Computed values

According to r²SCAN+U, Bi2NiCrO6 (bismuth nickel chromium oxide) (space group No. 14) has a Fermi-level density of states g(EF) in the presence of SOC of 0.20 per eV per atom.